Relaxed structures from a DFT study of these cases:
- C on O's site with added H near the interface of amorphous SiO2 on amorphous InGaZnO4 (model 2)
- C on O's site near the interface of amorphous SiO2 on amorphous InGaZnO4 (model 2)

They can include metastable forms and reference structures, such as a clean host or a free molecule. Learned potentials proposed many of the starting structures, and made any amorphous part.

A periodic cell (CGa20HIn20O149Si35Zn20, charge +2, net moment 1 μB), relaxed in HSE06:
246
Lattice="11 0 0 0 11 0 0 0 26.7144" pbc="T T T"
In 8.341 5.663 0.016
O 6.961 1.356 0.091
O 3.504 9.086 0.138
O 7.298 3.818 0.524
Zn 10.748 3.543 0.697
O 6.732 6.853 0.698
O 9.622 10.534 0.803
Zn 5.812 0.072 0.884
O 6.754 9.421 0.885
Ga 2.514 10.518 1.126
Zn 2.687 7.567 1.207
O 9.779 7.881 1.29
O 3.988 6.256 1.676
O 4.156 0.16 1.784
Zn 2.435 2.517 1.79
O 1.396 9.231 1.842
O 9.074 5.348 2.013
O 9.764 2.482 2.112
O 1.091 4.027 2.085
Zn 10.488 0.634 2.169
In 8.491 9.243 2.193
O 1.491 0.881 2.288
Zn 10.743 6.568 2.263
In 5.763 6.669 2.538
In 7.97 3.485 2.634
O 1.536 6.853 2.848
O 3.601 3.355 3
In 2.837 5.242 3.125
O 6.594 2.156 3.404
O 7.48 7.733 3.391
O 9.022 10.854 3.448
Ga 4.561 10.429 3.475
O 6.838 5.155 3.638
Ga 1.65 8.586 3.614
O 3.557 8.906 3.668
O 6.37 10.351 3.723
In 0.076 3.363 3.781
Ga 8.546 6.062 3.751
Zn 1.857 0.671 4.244
Zn 4.823 2.534 4.191
O 4.551 6.351 4.342
O 10.096 6.879 4.268
Ga 7.372 0.802 4.389
O 9.261 4.137 4.388
O 3.778 0.717 4.58
O 0.849 9.927 4.776
O 1.551 4.685 5.012
Zn 6.987 8.803 5.037
Zn 10.067 0.11 5.093
O 0.51 1.782 5.061
Ga 5.828 5.309 5.332
Ga 3.873 7.795 5.329
O 1.977 7.687 5.36
O 8.65 1.458 5.561
O 4.558 3.915 5.718
In 0.241 6.205 5.859
O 5.111 9.124 5.918
O 6.79 6.903 6.071
O 6.127 1.157 6.172
O 8.239 9.765 6.176
Ga 2.783 4.028 6.289
In 9.035 3.341 6.426
O 7.099 4.37 6.389
In 4.39 0.091 6.519
Ga 1.272 9.087 6.471
O 2.663 2.273 6.869
O 9.607 5.372 6.89
O 4.157 6.78 6.948
O 10.687 0.291 7.031
Ga 0.886 1.762 7.228
Zn 6.127 2.884 7.218
Ga 7.911 5.997 7.244
O 2.712 9.948 7.22
Zn 7.745 0.505 7.273
O 0.399 7.691 7.39
Zn 5.733 7.898 7.422
O 10.794 3.148 7.613
Ga 9.013 9.105 7.713
O 2.135 4.969 7.812
C 10.727 10.177 7.762
O 7.984 2.313 8.135
Ga 3.186 6.363 8.395
O 8.471 7.488 8.359
O 4.517 0.517 8.606
H 0.425 10.274 8.598
Zn 3.256 2.155 8.794
Zn 0.4 4.505 8.817
O 5.296 3.176 8.929
O 7.231 5.389 8.931
O 7.988 10.184 8.945
O 1.487 1.274 8.995
O 5.336 8.577 9.107
In 3.554 9.652 9.132
Ga 0.5 7.677 9.266
O 2.368 7.741 9.353
O 10.665 6.107 9.621
Ga 5.748 4.724 9.817
O 4.286 5.896 9.811
Ga 8.787 5.963 9.834
Ga 8.543 2.574 9.858
O 9.871 1.359 10.193
Zn 9.472 10.501 10.224
In 5.359 1.401 10.35
In 6.895 8.877 10.416
Ga 0.612 1.827 10.483
O 9.114 4.196 10.536
O 10.935 8.995 10.499
O 3.605 2.481 10.727
O 0.983 3.656 10.789
O 3.23 10.406 10.981
O 7.255 1.984 11.117
O 8.101 7.071 11.152
O 5.846 10.598 11.347
Ga 3.941 6.894 11.367
Ga 2.693 3.734 11.624
O 6.03 4.745 11.639
O 8.459 9.684 11.723
In 1.427 9.924 11.754
Zn 10.466 4.548 11.945
O 5.479 7.823 11.955
O 0.839 0.947 12.08
O 3.084 5.476 12.231
O 2.809 8.096 12.249
In 9.65 8.017 12.353
O 10.84 6.335 12.499
Zn 6.965 3.335 12.605
In 7.343 0.269 12.657
In 4.321 9.663 12.715
In 6.857 6.303 12.791
Zn 1.481 6.938 13.163
O 2.57 3.271 13.391
O 0.358 8.924 13.376
O 6.114 1.917 13.583
O 8.084 4.622 13.589
O 10.364 3.416 13.661
O 2.444 10.382 13.768
O 8.91 0.602 13.871
In 0.925 1.994 13.87
O 8.279 7.421 13.894
O 5.637 10.515 14.112
In 3.461 4.923 14.274
O 5.288 6.094 14.335
Si 1.168 9.781 14.532
Si 9.182 4.003 14.64
Si 5.579 0.997 14.813
O 2.179 6.419 15.033
O 0.153 10.985 14.971
Si 9.503 10.887 15.155
O 4.1 1.413 15.295
O 9.005 9.375 15.334
Si 8.19 7.999 15.407
O 8.357 2.915 15.494
Si 5.312 7.108 15.635
O 4.048 8.117 15.552
O 1.612 2.391 15.709
O 6.599 8.047 15.714
O 9.833 4.981 15.772
O 1.491 8.851 15.791
Si 2.555 7.666 16.036
O 6.582 1.089 16.084
Si 3.115 2.33 16.171
O 3.861 3.887 16.153
O 9.166 0.651 16.524
Si 7.99 1.751 16.543
O 8.817 7.158 16.606
O 5.122 6.1 16.885
Si 9.376 5.747 17.135
Si 4.661 4.652 17.42
O 2.602 7.411 17.609
O 3.123 1.911 17.706
O 5.914 3.78 17.85
O 8.227 4.944 17.927
O 7.967 2.306 18.05
O 10.539 6.068 18.2
O 0.727 0.741 18.417
Si 7.383 3.72 18.54
O 3.652 4.786 18.64
Si 1.985 1.722 18.828
Si 2.583 7.858 19.17
O 1.375 3.137 19.302
O 9.83 9.745 19.252
O 2.995 9.396 19.419
Si 10.842 10.994 19.565
Si 10.858 6.504 19.734
O 1.122 7.496 19.72
O 2.862 1.015 19.991
O 3.63 6.989 20.015
O 7.338 3.763 20.143
Si 3.807 5.403 20.14
O 9.949 1.097 20.369
O 9.696 7.396 20.445
Si 2.546 10.521 20.507
O 0.157 5.131 20.557
Si 9.276 8.952 20.598
O 0.95 10.407 20.601
Si 1.271 3.958 20.691
O 5.278 5.218 20.698
O 2.687 4.673 21.033
O 7.686 9.015 20.958
Si 6.48 4.401 21.36
Si 9.391 0.551 21.793
O 0.992 2.849 21.835
O 9.806 9.94 21.832
O 7.771 0.513 21.884
O 3.174 10.388 21.962
O 7.367 5.414 22.214
Si 7.233 9.99 22.2
O 5.817 3.243 22.262
O 5.645 9.864 22.308
O 10.028 1.472 22.958
Si 4.381 10.579 22.99
Si 0.441 2.233 23.203
O 4.816 1.087 23.348
O 8.792 7.366 23.346
O 9.614 4.958 23.432
Si 8.248 5.841 23.487
Si 5.258 2.603 23.607
O 7.83 9.71 23.695
O 1.341 1.193 24.088
O 3.916 3.328 24.213
O 0.438 3.431 24.277
O 0.936 5.962 24.303
Si 8.855 8.634 24.343
O 3.89 9.911 24.371
Si 10.769 4.86 24.523
O 6.421 2.769 24.744
O 3.194 7.352 24.811
O 10.294 9.146 24.793
O 7.508 5.595 24.874
Si 2.054 6.361 25.395
Si 3.983 8.659 25.364
O 5.552 8.287 25.457
Si 1.161 1.307 25.699
Si 3.453 3.516 25.741
O 8.155 8.16 25.76
O 2.766 4.962 25.938
O 10.228 4.881 26.075
O 10.722 1.844 26.262
O 2.342 2.38 26.313
O 1.47 10.86 26.349
Si 6.352 2.842 26.36
Si 6.737 8.2 26.51
Zn 8.93 1.033 26.592
O 1.303 7.157 26.59
O 4.758 3.146 26.683
In 10.982 8.994 26.706

A periodic cell (CGa20HIn20O149Si35Zn20, charge +1), relaxed in HSE06:
246
Lattice="11 0 0 0 11 0 0 0 26.7144" pbc="T T T"
In 8.35 5.693 0.02
O 3.521 9.087 0.128
Zn 8.954 1.192 0.154
O 6.918 1.413 0.157
O 7.25 3.888 0.526
Zn 10.71 3.526 0.65
O 6.739 6.879 0.698
O 9.649 10.532 0.836
Zn 5.822 0.092 0.927
O 6.766 9.441 0.886
Ga 2.517 10.53 1.104
Zn 2.696 7.568 1.196
O 9.773 7.863 1.286
O 4.008 6.257 1.674
O 4.151 0.146 1.795
O 9.548 2.359 1.823
Zn 2.394 2.549 1.753
O 1.4 9.227 1.796
O 9.082 5.335 2.011
O 1.008 4.013 2.059
Zn 10.519 0.613 2.244
O 1.5 0.892 2.239
In 8.503 9.249 2.202
Zn 10.753 6.554 2.256
In 5.778 6.673 2.545
In 7.939 3.46 2.607
O 1.546 6.848 2.828
O 3.529 3.354 3.023
In 2.881 5.28 3.165
O 6.577 2.142 3.428
O 7.498 7.709 3.4
Ga 4.568 10.393 3.476
O 9.046 10.835 3.483
O 6.833 5.139 3.639
Ga 1.642 8.619 3.584
O 3.569 8.861 3.625
Ga 8.557 6.025 3.749
O 6.386 10.339 3.683
In 0.145 3.457 3.837
Zn 1.89 0.694 4.215
Zn 4.795 2.506 4.171
O 9.251 4.061 4.334
O 10.114 6.813 4.298
Ga 7.361 0.782 4.419
O 4.531 6.315 4.354
O 3.808 0.698 4.577
O 0.931 9.989 4.687
O 0.478 1.785 4.938
Zn 6.967 8.771 5.027
Zn 10.154 0.145 5.094
O 1.568 4.687 5.064
Ga 5.819 5.249 5.335
O 1.912 7.718 5.314
Ga 3.828 7.787 5.317
O 8.658 1.426 5.568
O 4.537 3.861 5.727
O 5.116 9.083 5.849
In 0.282 6.233 5.92
O 6.745 6.826 6.097
O 6.153 1.108 6.179
O 8.132 9.706 6.231
Ga 2.765 3.916 6.329
In 9.065 3.287 6.415
O 7.116 4.302 6.369
In 4.418 0.051 6.523
Ga 1.286 9.075 6.524
O 2.591 2.149 6.872
O 9.629 5.323 6.862
O 4.05 6.816 6.947
O 10.629 0.215 7.044
Zn 6.165 2.82 7.238
Ga 7.91 5.93 7.235
O 2.84 9.838 7.23
Zn 7.82 0.452 7.276
Ga 0.832 1.607 7.369
Zn 5.676 7.86 7.398
O 10.802 3.076 7.639
O 0.978 7.34 7.619
C 10.841 9.894 7.555
Ga 9.039 9.037 7.693
O 2.223 4.766 7.926
O 8.001 2.268 8.143
O 8.547 7.388 8.33
Ga 3.053 6.361 8.365
H 0.318 9.992 8.538
O 4.528 0.536 8.62
Zn 3.247 2.155 8.792
Zn 0.406 4.472 8.812
O 5.308 3.148 8.93
O 7.231 5.343 8.922
O 8.069 10.116 8.964
O 1.508 1.177 9.085
O 5.372 8.623 9.061
In 3.59 9.682 9.165
Ga 0.587 7.596 9.423
O 4.282 5.884 9.734
O 10.675 6.047 9.704
O 2.495 7.654 9.686
Ga 5.713 4.728 9.794
Ga 8.774 5.958 9.825
Ga 8.557 2.554 9.861
O 9.88 1.335 10.218
Zn 9.52 10.463 10.23
In 5.359 1.423 10.361
In 6.893 8.894 10.411
Ga 0.615 1.804 10.533
O 9.086 4.183 10.553
O 10.967 8.959 10.567
O 3.592 2.492 10.728
O 0.966 3.634 10.807
O 3.241 10.397 11.023
O 7.268 1.977 11.123
O 8.083 7.08 11.139
Ga 3.773 6.986 11.213
O 5.853 10.61 11.349
Ga 2.69 3.77 11.602
O 6.014 4.729 11.623
O 8.465 9.69 11.74
In 1.443 9.918 11.82
Zn 10.461 4.572 11.923
O 5.397 7.832 11.871
O 0.83 0.938 12.132
O 3.038 5.526 12.171
In 9.621 8.022 12.378
O 2.78 8.135 12.384
O 10.813 6.347 12.548
In 7.356 0.288 12.642
Zn 6.989 3.353 12.584
In 6.78 6.33 12.733
In 4.33 9.645 12.74
Zn 1.436 6.978 13.224
O 2.574 3.317 13.381
O 0.316 8.947 13.438
O 6.121 1.934 13.566
O 8.063 4.648 13.595
O 10.352 3.434 13.657
O 2.416 10.42 13.829
O 8.893 0.624 13.892
In 0.928 2.03 13.878
O 8.201 7.442 13.88
O 5.625 10.536 14.121
In 3.457 4.985 14.22
O 5.269 6.145 14.331
Si 9.169 4.026 14.63
Si 1.14 9.809 14.58
Si 5.568 1.028 14.794
O 0.127 0.01 15.029
O 2.163 6.43 15.065
Si 9.479 10.899 15.172
O 4.088 1.462 15.262
O 8.985 9.381 15.328
Si 8.149 8.018 15.393
O 8.363 2.935 15.504
Si 5.292 7.15 15.636
O 4.021 8.151 15.564
O 1.607 2.445 15.712
O 6.566 8.103 15.728
O 9.829 5.003 15.763
O 1.464 8.866 15.835
O 6.55 1.134 16.082
Si 3.119 2.382 16.149
O 3.864 3.934 16.134
Si 2.537 7.686 16.055
O 9.116 0.646 16.545
Si 7.966 1.773 16.543
O 8.773 7.164 16.586
O 5.122 6.14 16.885
Si 9.369 5.771 17.12
Si 4.658 4.688 17.405
O 2.604 7.421 17.626
O 3.136 1.942 17.681
O 5.914 3.824 17.844
O 8.246 4.958 17.939
O 7.944 2.325 18.052
O 10.539 6.124 18.173
O 0.738 0.759 18.399
Si 7.379 3.745 18.54
O 3.651 4.816 18.63
Si 1.997 1.745 18.8
Si 2.587 7.877 19.181
O 9.847 9.761 19.238
O 1.381 3.158 19.272
O 3.001 9.416 19.42
Si 10.851 0.018 19.55
Si 10.855 6.529 19.716
O 1.125 7.515 19.732
O 2.877 1.04 19.963
O 3.637 7.011 20.026
O 7.333 3.785 20.143
Si 3.804 5.422 20.134
O 9.949 1.117 20.346
O 9.694 7.417 20.43
O 0.145 5.143 20.52
Si 2.556 10.553 20.497
Si 9.283 8.977 20.585
O 0.96 10.444 20.592
Si 1.264 3.974 20.663
O 5.267 5.221 20.703
O 7.693 9.045 20.941
O 2.673 4.696 21.016
Si 6.479 4.416 21.364
Si 9.402 0.576 21.778
O 0.991 2.86 21.799
O 9.817 9.964 21.814
O 7.781 0.537 21.868
O 3.187 10.423 21.95
O 7.356 5.442 22.21
Si 7.245 10.015 22.191
O 5.833 3.253 22.27
O 5.655 9.893 22.293
O 10.044 1.496 22.935
Si 4.391 10.6 22.986
Si 0.454 2.258 23.183
O 4.82 1.107 23.35
O 8.782 7.391 23.331
O 9.612 4.985 23.405
Si 8.246 5.865 23.482
Si 5.264 2.621 23.616
O 7.844 9.731 23.68
O 1.372 1.226 24.053
O 3.919 3.357 24.199
O 0.454 3.473 24.233
O 0.929 6.001 24.277
Si 8.863 8.653 24.338
O 3.901 9.918 24.356
Si 10.768 4.89 24.497
O 6.411 2.784 24.763
O 3.201 7.367 24.789
O 10.313 9.13 24.779
O 7.518 5.617 24.871
Si 2.046 6.39 25.373
O 5.565 8.299 25.445
Si 3.995 8.668 25.355
Si 1.183 1.313 25.67
Si 3.444 3.546 25.725
O 8.16 8.185 25.753
O 2.748 4.986 25.914
O 10.225 4.904 26.045
O 10.76 1.861 26.208
O 2.356 2.397 26.289
O 1.507 10.864 26.302
Si 6.327 2.878 26.38
Si 6.744 8.226 26.51
O 1.306 7.177 26.573
O 4.735 3.2 26.684
In 10.97 9.016 26.71

A periodic cell (CGa20HIn20O149Si35Zn20, charge +1), relaxed in HSE06:
246
Lattice="11 0 0 0 11 0 0 0 26.7144" pbc="T T T"
In 8.378 5.726 0.01
In 0 9.071 0.012
O 3.543 9.065 0.115
Zn 9.044 1.193 0.219
O 6.998 1.443 0.171
O 7.258 3.926 0.517
Zn 10.786 3.537 0.557
O 6.742 6.884 0.705
Zn 5.903 0.116 0.917
O 6.832 9.455 0.869
O 9.757 10.582 0.971
Ga 2.569 10.528 1.077
Zn 2.695 7.566 1.175
O 9.781 7.886 1.265
Zn 2.453 2.529 1.711
O 3.995 6.259 1.663
O 4.244 0.069 1.766
O 9.61 2.453 1.82
O 1.463 9.193 1.782
O 1.089 4.052 1.966
O 9.101 5.358 2.011
O 1.661 0.853 2.155
Zn 10.752 6.59 2.239
In 8.521 9.248 2.224
Zn 10.608 0.701 2.413
In 5.761 6.661 2.544
In 7.918 3.464 2.562
O 1.525 6.835 2.892
O 3.577 3.333 2.991
In 2.867 5.238 3.107
O 6.637 2.074 3.387
O 7.481 7.68 3.405
Ga 4.588 10.328 3.448
O 8.972 10.787 3.546
In 0.031 3.513 3.642
O 6.805 5.105 3.614
Ga 1.686 8.617 3.566
Ga 8.527 6.027 3.736
O 3.587 8.796 3.664
O 6.385 10.259 3.722
Zn 4.854 2.439 4.093
Zn 1.951 0.824 4.261
O 0.197 1.606 4.264
O 9.205 4.108 4.338
O 10.076 6.847 4.293
Ga 7.391 0.711 4.409
O 4.506 6.259 4.359
O 3.871 0.656 4.519
O 1.005 10.012 4.669
O 1.536 4.606 4.986
Zn 10.107 0.102 5.131
Zn 6.945 8.738 5.064
Ga 5.799 5.196 5.321
O 1.885 7.712 5.399
Ga 3.835 7.724 5.353
O 8.65 1.378 5.62
O 4.563 3.738 5.669
In 0.319 6.214 5.792
O 5.092 9.033 5.912
O 6.727 6.79 6.098
O 6.159 1.079 6.169
Ga 2.752 3.697 6.152
O 8.155 9.677 6.239
O 2.34 1.898 6.356
In 9.023 3.258 6.373
O 7.107 4.287 6.379
Ga 1.329 9.225 6.386
In 4.394 0.072 6.514
O 9.648 5.312 6.887
O 4.027 6.723 6.965
O 10.751 0.134 7.051
Zn 6.138 2.787 7.225
O 2.82 9.874 7.235
Zn 7.768 0.426 7.303
Ga 7.89 5.912 7.252
Zn 5.633 7.785 7.436
Ga 0.879 1.584 7.47
O 10.821 3.067 7.483
C 10.883 9.773 7.57
Ga 9.031 9.005 7.708
O 1.077 6.621 7.796
O 2.506 4.331 7.905
O 7.984 2.268 8.15
Ga 2.957 6.171 8.308
O 8.541 7.357 8.338
Zn 0.109 4.76 8.364
O 4.576 0.486 8.59
H 0.357 9.849 8.552
O 5.254 3.156 8.901
O 7.158 5.362 8.936
Zn 3.212 2.772 8.95
O 8.093 10.104 8.971
O 1.677 1.472 9.115
O 5.36 8.548 9.104
In 3.611 9.676 9.161
Ga 0.62 7.476 9.531
O 2.489 7.663 9.663
Ga 5.651 4.722 9.818
O 4.144 5.789 9.762
O 10.57 6.008 9.806
Ga 8.541 2.528 9.872
Ga 8.674 5.94 9.899
O 9.949 1.349 10.12
In 5.281 1.373 10.328
Zn 9.525 10.484 10.256
In 6.879 8.897 10.431
Ga 0.645 1.89 10.577
O 8.993 4.161 10.608
O 10.969 8.937 10.553
O 3.691 2.624 10.861
O 0.992 3.65 11.019
O 3.222 10.44 11.003
O 7.229 1.941 11.096
Ga 3.727 6.997 11.201
O 8.033 7.107 11.18
O 5.831 10.587 11.356
O 5.998 4.757 11.628
O 8.465 9.716 11.745
Ga 2.698 3.816 11.757
In 1.43 9.931 11.819
Zn 10.464 4.614 11.897
O 5.347 7.826 11.885
O 0.811 0.95 12.144
O 3.023 5.587 12.27
In 9.595 8.045 12.417
O 2.736 8.174 12.36
Zn 6.98 3.361 12.546
O 10.793 6.385 12.573
In 7.319 0.302 12.651
In 4.303 9.659 12.739
In 6.737 6.347 12.776
Zn 1.426 7.003 13.252
O 2.598 3.355 13.523
O 0.301 8.976 13.455
O 6.121 1.958 13.573
O 8.026 4.673 13.597
O 10.32 3.458 13.666
O 2.413 10.436 13.829
O 8.871 0.649 13.884
In 0.899 2.076 13.896
O 8.158 7.483 13.909
O 5.605 10.561 14.119
In 3.454 5.054 14.312
O 5.268 6.197 14.392
Si 9.139 4.057 14.628
Si 1.13 9.848 14.586
Si 5.557 1.054 14.798
O 0.113 0.052 15.015
O 2.14 6.496 15.105
Si 9.467 10.938 15.167
O 4.082 1.492 15.272
O 8.974 9.42 15.336
Si 8.136 8.06 15.424
O 8.331 2.975 15.514
O 4.013 8.202 15.612
Si 5.283 7.2 15.698
O 1.576 2.421 15.753
O 9.809 5.04 15.753
O 6.562 8.144 15.801
O 1.456 8.933 15.863
O 6.541 1.15 16.087
Si 2.521 7.75 16.093
Si 3.098 2.396 16.159
O 3.835 3.96 16.178
O 9.113 0.689 16.54
Si 7.952 1.803 16.545
O 8.789 7.208 16.602
O 5.085 6.175 16.932
Si 9.371 5.802 17.118
Si 4.638 4.712 17.441
O 3.138 1.948 17.692
O 2.582 7.463 17.66
O 5.909 3.858 17.853
O 8.242 4.993 17.932
O 7.934 2.353 18.057
O 10.546 6.139 18.171
O 0.732 0.771 18.415
Si 7.378 3.78 18.536
O 3.642 4.826 18.674
Si 1.994 1.759 18.806
Si 2.575 7.896 19.22
O 9.852 9.767 19.247
O 1.379 3.177 19.269
O 2.99 9.434 19.46
Si 10.845 0.033 19.564
Si 10.846 6.536 19.72
O 1.116 7.522 19.768
O 2.869 1.063 19.977
O 7.34 3.836 20.137
O 3.628 7.026 20.057
Si 3.788 5.436 20.175
O 9.926 1.12 20.355
O 9.677 7.419 20.427
O 0.123 5.145 20.518
Si 2.546 10.582 20.523
Si 9.277 8.98 20.587
O 0.95 10.474 20.619
Si 1.247 3.982 20.664
O 5.244 5.227 20.756
O 7.687 9.046 20.939
O 2.645 4.713 21.044
Si 6.49 4.44 21.372
Si 9.389 0.575 21.79
O 0.967 2.857 21.786
O 9.806 9.963 21.824
O 7.77 0.532 21.888
O 3.179 10.463 21.974
O 7.364 5.479 22.208
Si 7.236 10.007 22.195
O 5.894 3.242 22.266
O 5.646 9.883 22.281
O 10.035 1.494 22.946
Si 4.401 10.606 22.991
Si 0.449 2.254 23.176
O 8.838 7.397 23.339
O 4.862 1.102 23.365
O 9.634 4.989 23.37
Si 8.274 5.878 23.472
Si 5.315 2.617 23.609
O 7.825 9.709 23.685
O 1.383 1.22 24.023
O 3.973 3.369 24.175
O 0.462 3.471 24.224
O 0.961 5.999 24.25
Si 8.876 8.662 24.344
O 3.916 9.912 24.356
Si 10.789 4.899 24.464
O 6.46 2.778 24.757
O 3.232 7.351 24.783
O 10.3 9.194 24.809
O 7.55 5.614 24.861
Si 4.021 8.657 25.345
Si 2.069 6.379 25.361
O 5.596 8.307 25.441
Si 1.224 1.284 25.642
Si 3.48 3.535 25.697
O 8.182 8.152 25.751
O 2.769 4.968 25.895
O 10.242 4.928 26.012
O 10.81 1.847 26.196
O 2.403 2.37 26.238
O 1.542 10.826 26.257
Si 6.369 2.886 26.369
Si 6.768 8.227 26.512
O 1.316 7.161 26.559
O 4.769 3.186 26.664

A periodic cell (CGa20HIn20O149Si35Zn20, net moment 1 μB), relaxed in HSE06:
246
Lattice="11 0 0 0 11 0 0 0 26.7144" pbc="T T T"
O 7.008 1.458 0.106
In 8.46 5.82 0.115
O 3.541 9.048 0.098
Zn 9.049 1.167 0.208
O 7.303 3.95 0.475
Zn 10.75 3.531 0.59
O 6.709 6.914 0.639
O 6.797 9.49 0.828
Zn 5.899 0.173 0.904
O 9.779 10.529 0.918
Ga 2.564 10.507 1.088
Zn 2.664 7.558 1.193
O 9.766 7.78 1.182
Zn 2.368 2.512 1.719
O 3.957 6.247 1.653
O 4.248 0.051 1.761
O 9.574 2.41 1.791
O 1.484 9.161 1.811
O 1.032 4.021 2.017
O 9.073 5.343 2.114
In 8.515 9.207 2.127
O 1.647 0.814 2.168
Zn 10.593 0.689 2.407
Zn 10.658 6.578 2.394
In 7.924 3.479 2.531
In 5.751 6.631 2.482
O 3.574 3.322 2.898
O 1.495 6.821 2.92
In 2.843 5.221 3.112
O 6.658 2.003 3.309
O 7.469 7.693 3.26
Ga 4.592 10.295 3.436
O 8.97 10.771 3.445
O 6.715 4.991 3.461
Ga 1.719 8.57 3.627
In -0.001 3.522 3.731
O 3.616 8.766 3.7
O 6.378 10.232 3.753
Zn 4.853 2.362 3.941
Ga 8.387 6.051 3.992
O 0.138 1.568 4.246
Ga 7.449 0.667 4.318
Zn 1.906 0.783 4.297
O 4.51 6.223 4.349
O 9.145 4.075 4.422
O 10.073 6.779 4.361
O 3.865 0.609 4.51
O 0.936 9.945 4.691
O 1.553 4.584 4.982
Zn 6.99 8.676 5.003
Zn 10.035 10.981 5.118
Ga 5.818 5.072 5.178
Ga 3.893 7.665 5.407
O 4.603 3.626 5.482
O 7.166 6.547 5.531
O 1.972 7.699 5.474
O 8.622 1.349 5.611
In 0.342 6.269 5.908
Ga 2.83 3.612 6.02
O 5.169 8.964 5.97
O 8.316 9.704 6.039
O 2.303 1.845 6.22
O 6.129 1.01 6.308
In 8.988 3.25 6.414
O 6.998 4.233 6.447
In 4.356 0.025 6.522
Ga 1.189 9.244 6.45
O 10.994 0.175 6.961
O 9.567 5.372 7.002
O 4.292 6.637 6.995
Ga 7.776 5.864 7.208
O 2.724 9.9 7.228
Zn 7.773 0.381 7.265
Zn 6.133 2.709 7.305
Ga 0.937 1.715 7.438
O 10.823 3.136 7.494
Ga 8.892 8.803 7.542
Zn 5.694 7.906 7.586
C 10.819 8.486 7.619
H 10.474 10.889 7.717
O 2.937 4.059 7.798
O 1.303 6.134 7.831
O 7.605 7.566 7.997
O 8.052 2.238 8.158
Ga 3.122 5.893 8.193
Zn 10.974 4.792 8.464
O 4.352 0.655 8.621
O 8.236 10.088 8.818
Zn 3.333 2.5 8.89
O 7.25 5.252 8.991
O 1.623 1.438 9.108
O 5.432 3.098 9.05
O 5.221 8.803 9.169
In 3.398 9.771 9.202
Ga 0.533 7.673 9.256
O 4.177 5.82 9.75
O 10.401 6.203 9.713
O 2.41 7.807 9.692
Ga 8.546 2.469 9.898
Ga 5.675 4.717 9.869
O 9.958 1.302 10.106
Ga 8.649 5.754 10.076
Zn 9.546 10.424 10.23
In 5.274 1.379 10.409
In 6.807 8.896 10.425
Ga 0.634 1.903 10.575
O 9.065 4.058 10.73
O 10.909 9.018 10.69
O 3.667 2.635 10.86
O 0.967 3.682 10.981
Ga 3.618 7.089 11.122
O 3.178 10.537 11.083
O 7.264 1.921 11.152
O 7.997 7.093 11.161
O 5.805 10.616 11.393
Ga 2.681 3.859 11.703
O 6.038 4.769 11.675
O 8.376 9.703 11.69
O 5.306 7.845 11.86
In 1.387 9.963 11.872
Zn 10.516 4.572 12.024
O 0.784 1 12.167
O 3.001 5.635 12.216
In 9.612 8.055 12.326
O 2.719 8.223 12.415
Zn 7.032 3.372 12.582
O 10.767 6.369 12.611
In 7.32 0.291 12.666
In 4.275 9.69 12.749
In 6.702 6.404 12.787
Zn 1.387 7.054 13.257
O 2.576 3.413 13.488
O 0.274 8.972 13.533
O 6.14 1.97 13.593
O 8.047 4.692 13.648
O 10.323 3.423 13.723
O 8.848 0.601 13.927
In 0.944 2.067 13.919
O 8.161 7.537 13.876
O 2.366 10.492 13.884
O 5.571 10.579 14.144
In 3.438 5.106 14.262
O 5.252 6.231 14.402
Si 1.103 9.863 14.64
Si 9.145 4.047 14.672
Si 5.55 1.075 14.808
O 0.095 0.069 15.083
O 2.136 6.527 15.111
Si 9.454 10.926 15.222
O 4.08 1.55 15.265
Si 8.14 8.058 15.41
O 8.998 9.403 15.424
O 8.319 2.976 15.557
O 4.009 8.232 15.639
Si 5.282 7.236 15.706
O 1.592 2.488 15.767
O 9.848 5.006 15.798
O 6.564 8.177 15.778
O 1.458 8.958 15.92
O 6.514 1.16 16.116
Si 2.518 7.766 16.11
Si 3.116 2.462 16.164
O 3.851 4.02 16.174
O 9.081 0.687 16.586
Si 7.925 1.804 16.581
O 8.742 7.153 16.577
O 5.116 6.221 16.952
Si 9.383 5.793 17.135
Si 4.654 4.758 17.444
O 3.16 2.007 17.696
O 2.589 7.454 17.674
O 5.922 3.901 17.864
O 8.286 4.976 17.982
O 7.9 2.348 18.097
O 10.557 6.185 18.172
O 0.752 0.809 18.401
Si 7.379 3.79 18.568
O 3.662 4.865 18.683
Si 2.01 1.799 18.799
Si 2.581 7.919 19.223
O 9.872 9.795 19.226
O 1.389 3.209 19.277
O 2.999 9.461 19.438
Si 10.861 0.065 19.545
Si 10.856 6.568 19.724
O 1.121 7.56 19.78
O 2.889 1.092 19.962
O 3.63 7.06 20.077
O 7.336 3.859 20.168
Si 3.803 5.471 20.186
O 9.94 1.153 20.331
O 9.681 7.45 20.419
O 0.139 5.176 20.519
Si 2.562 10.612 20.504
Si 9.286 9.013 20.566
O 0.967 10.51 20.601
Si 1.26 4.011 20.675
O 5.261 5.28 20.77
O 7.695 9.085 20.911
O 2.661 4.739 21.05
Si 6.476 4.452 21.402
O 7.775 0.567 21.845
Si 9.396 0.608 21.764
O 0.981 2.882 21.793
O 9.819 9.998 21.794
O 3.203 10.49 21.948
O 5.828 3.235 22.23
Si 7.248 10.042 22.174
O 7.337 5.446 22.296
O 5.66 9.898 22.281
O 10.041 1.515 22.926
Si 4.406 10.613 22.991
Si 0.457 2.267 23.181
O 8.796 7.428 23.317
O 4.878 1.097 23.391
O 9.646 5.025 23.389
Si 8.28 5.899 23.525
Si 5.302 2.627 23.605
O 7.868 9.77 23.652
O 1.386 1.224 24.021
O 3.954 3.362 24.172
O 0.451 3.473 24.232
O 0.98 5.988 24.238
Si 8.885 8.693 24.323
O 3.874 9.909 24.328
Si 10.796 4.908 24.488
O 6.474 2.836 24.712
O 3.251 7.338 24.751
O 10.334 9.165 24.771
O 7.624 5.675 24.947
Si 2.089 6.376 25.345
Si 4.009 8.658 25.325
O 5.593 8.344 25.373
Si 1.234 1.279 25.648
Si 3.49 3.533 25.706
O 8.173 8.249 25.732
O 2.78 4.969 25.895
O 10.274 4.937 26.037
O 10.822 1.84 26.198
O 2.413 2.368 26.241
Si 6.407 2.925 26.333
O 1.56 10.82 26.253
O 1.336 7.179 26.523
Si 6.745 8.264 26.466
O 4.802 3.197 26.637
In 0.022 9.018 26.702
